First-principles data

crystal, space group, functional, remark, mixing energy relative to TiFe2Sn and TiFe2C in the Fm-3m structure [meV atom⁻¹]
Ti4Fe8SnC3, "Pm-3m, #221", PET-OMat-S (machine-learned potential), doubtful: the cell and its end members may not have kept one structure, 121.7
Ti2Fe4SnC, "P4/mmm, #123", PET-OMat-S (machine-learned potential), doubtful: the cell and its end members may not have kept one structure, 125.5